Computed values

Calculations on a (100)-oriented surface of NbW$_2$Mo$_4$ in I4mm (4.7-Å-thick slab) with HSE06 yield a mean density of states in a window of roughly ±0.2 eV centred on E$_F$ of 0.940 states/eV per atom.